| Crystal | Symmetry | Functional | Remark | Volume [Å³/atom] |
|---|---|---|---|---|
| Sc3IrRhGe | I4/mmm | PET-MAD-S 1.6 (machine-learned potential) | doubtful: it relaxed to a cell whose proportions differ from the given one's by over 8% | 17.4 |